Calculated properties

With r²SCAN+rVV10, we obtain for SiCl4 on 4H-SiC(0001) terminated by one OH group per surface Si atom (coverage 1.02 per nm², intact) (remark: an idealized termination) a shortest non-bonded adsorbate Cl to surface H distance of 2.67 Å and a largest Si-Cl bond length change upon adsorption of 0.002 Å.